Calculated properties

cubic Mg2Rh3P [P4_132, #213]
functional: r²SCAN
volume per atom: 15 Å3/atom